Calculated properties

tetragonal α-cristobalite SiO<sub>2</sub>(101) with a surface OCH<sub>3</sub> coverage of 4.9 per nm², recoil ejection of SiO(CH3) from the surface, SiO(CH<sub>3</sub>) launched as a whole with 31.68 eV along the outward normal, its Si having 3 bonds to surface O and lying 3.33 Å below the outermost atom, 1.63 nm² surface cell, T = 0 K, single trajectory by r2SCAN molecular dynamics => restoring force on SiO(CH<sub>3</sub>) at 49.55 fs 1.66 eV/Å, restoring force on SiO(CH<sub>3</sub>) at 58.26 fs 0.86 eV/Å, restoring force on SiO(CH<sub>3</sub>) at 67.58 fs 0.54 eV/Å, restoring force on SiO(CH<sub>3</sub>) at 77.88 fs 0.27 eV/Å